First-principles data

1. Cs2MoCl6 in Fm-3m: r2SCAN+U+rVV10 shifted to the HSE06 gap 589 nm absorption coefficient due to k-conserving transitions 0.00 per μm, ideal solar cell efficiency η (thickness L = 0.5 μm, direct absorption) 15.5 %